First-principles data

reduced-density amorphous InGaZnO4 (ρ = 5.24 g cm⁻³), O atom (bonded to 2 In, 1 Ga and 1 Zn; 3.90 Å from the defect) at interstitial H (charge -1; as a hydroxyl; nearest metals Ga at 2.3 Å, Zn at 2.6 Å, Ga at 2.7 Å, Ga at 3.0 Å and In at 3.6 Å)
functional: r²SCAN
remark: such values missed their lab check; a learned potential made the glass; metals trap two of the electrons, and in HSE06 such forms are almost never as stable as charge +1
¹⁷O NMR quadrupolar coupling parameter C_Q: -3.22 MHz
η (EFG): 0.62

amorphous 1:1:2 indium-gallium-zinc oxide, O atom (bonded to 1 In, 1 Ga and 2 Zn; to 1 In, 1 Ga and 1 Zn without the defect; 2.98 Å from the defect) at interstitial H (charge -1; as H on metal; nearest metals Ga at 1.6 Å, Zn at 2.1 Å, Zn at 3.0 Å, In at 3.2 Å and Zn at 3.3 Å)
functional: LAK on r²SCAN geometries
remark: such values missed their lab check; a learned potential made the glass; usually not the lowest form at this charge; includes a lasting rearrangement of the glass
¹⁷O NMR quadrupolar coupling parameter C_Q: -3.40 MHz

amorphous gallium-zinc oxide (5:1 Ga:Zn), O atom (bonded to 3 Ga at 1.82 to 1.92 Å), quenched structure 2, no defects
functional: LAK on r²SCAN geometries
remark: such values missed their lab check; a learned potential made the glass
¹⁷O NMR quadrupolar coupling parameter C_Q: 4.00 MHz

amorphous form of Ga2O3, O atom (bonded to 4 Ga at 1.85 to 2.10 Å), quenched structure 4, no defects
functional: LAK on r²SCAN geometries
remark: such values missed their lab check; a learned potential made the glass
¹⁷O NMR quadrupolar coupling parameter C_Q: 2.74 MHz

amorphous indium-gallium oxide (1:1 In:Ga), O atom (bonded to 3 In; 3.00 Å from the defect) at interstitial H (charge +1; as a hydroxyl; nearest metals In at 2.6 Å, In at 2.7 Å, Ga at 2.8 Å, In at 2.8 Å and Ga at 2.9 Å)
functional: HSE06 on r²SCAN geometries
remark: such values missed their lab check; a learned potential made the glass
¹⁷O NMR quadrupolar coupling parameter C_Q: 4.43 MHz

amorphous 4:2:3 indium-gallium-zinc oxide, O atom (bonded to 2 In and 1 Zn; 2.94 Å from the defect) at interstitial H (charge -1; as a hydroxyl; nearest metals In at 2.4 Å, In at 2.5 Å, Ga at 2.9 Å, Ga at 2.9 Å and In at 3.1 Å)
functional: HSE06 on r²SCAN geometries
remark: such values missed their lab check; a learned potential made the glass; it may ionize in a larger cell; metals trap two of the electrons, and in HSE06 such forms are almost never as stable as charge +1; includes a lasting rearrangement of the glass
¹⁷O NMR quadrupolar coupling parameter C_Q: 5.27 MHz

amorphous indium-zinc oxide (1:1 In:Zn), O atom (bonded to 2 In and 1 Zn; to 3 In and 1 Zn without the defect; 3.63 Å from the defect) at an O vacancy holding one H (charge -1; as H on metal; the missing O was bonded to 2 In and 1 Zn; nearest metals In at 1.6 Å, In at 1.8 Å, Zn at 2.3 Å, In at 3.2 Å and In at 3.3 Å)
functional: HSE06 on r²SCAN geometries
remark: such values missed their lab check; a learned potential made the glass; the structure isn't a minimum in HSE06; it may ionize in a larger cell; metals trap two of the electrons, and in HSE06 such forms are almost never as stable as charge +1; the sign means little, as η is near 1
¹⁷O NMR quadrupolar coupling parameter C_Q: -3.64 MHz

amorphous 2:1:1 indium-gallium-zinc oxide, O atom (neighbours Ga at 1.97 Å (which has 4 O), Ga at 1.99 Å (4 O), Zn at 2.11 Å (4 O), In at 2.30 Å (6 O); 2.21 Å from the defect) at an O vacancy (charge +2; the missing O was bonded to 1 In, 1 Ga and 1 Zn; nearest metals Ga at 2.1 Å, Zn at 2.1 Å, In at 2.3 Å, In at 3.7 Å and In at 3.8 Å)
functional: r²SCAN
remark: such values missed their lab check; a learned potential made the glass
¹⁷O NMR quadrupolar coupling parameter C_Q: -4.06 MHz
η (EFG): 0.71

amorphous 3:1:1 indium-gallium-zinc oxide, O atom (bonded to 3 In and 1 Zn at 2.01 to 2.15 Å), quenched structure 4, no defects
functional: HSE06 on r²SCAN geometries
remark: such values missed their lab check; a learned potential made the glass
¹⁷O NMR quadrupolar coupling parameter C_Q: -1.34 MHz

amorphous In-Ga-Zn oxide (In:Ga:Zn = 1:3:6), O atom (bonded to 1 In and 2 Zn; to 1 In and 3 Zn without the defect; 3.80 Å from the defect) at interstitial H (charge +1; as a hydroxyl; nearest metals Zn at 2.5 Å, In at 2.5 Å, Zn at 2.8 Å, In at 2.8 Å and Zn at 2.8 Å)
functional: LAK on r²SCAN geometries
remark: such values missed their lab check; a learned potential made the glass
¹⁷O NMR quadrupolar coupling parameter C_Q: 4.19 MHz

amorphous 1:3:2 indium-gallium-zinc oxide, O atom (bonded to 2 Ga and 1 Zn; 2.84 Å from the defect) at an O vacancy holding one H (charge -1; as H on metal; the missing O was bonded to 3 Ga; nearest metals Ga at 1.6 Å, Ga at 1.8 Å, Ga at 2.1 Å, Ga at 3.4 Å and Ga at 3.6 Å)
functional: r²SCAN
remark: such values missed their lab check; a learned potential made the glass; metals trap two of the electrons, and in HSE06 such forms are almost never as stable as charge +1
¹⁷O NMR quadrupolar coupling parameter C_Q: 4.94 MHz
η (EFG): 0.26

amorphous 2:3:1 indium-gallium-zinc oxide, O atom (bonded to 1 In, 1 Ga and 2 Zn at 1.90 to 2.22 Å), quenched structure 2, no defects
functional: r²SCAN
remark: such values missed their lab check; a learned potential made the glass
¹⁷O NMR quadrupolar coupling parameter C_Q: 1.71 MHz
η (EFG): 0.65